Simulation summary

Compound & Symmetry & Case & Theory & Valence band maximum below the vacuum level [eV] \\
\hline
strontium zinc oxide (Sr$_2$ZnO$_3$) & Cmc2$_1$, orthorhombic & (310) slab & DFT (r2SCAN) & 3.96 \\
bismuth aluminum oxide (BiAlO$_3$) & Pcca, orthorhombic & (010) slab & DFT (r2SCAN) & 4.86 \\
As3 N1 Sn2 Zn2 (001) surface & C2, monoclinic & - & DFT (r2SCAN) & 5.02 \\
yttrium aluminum chromium oxide (Y$_3$Al$_3$Cr$_2$O$_{12}$) & Ia-3d, cubic & (110) slab & DFT (r2SCAN) & 5.05 \\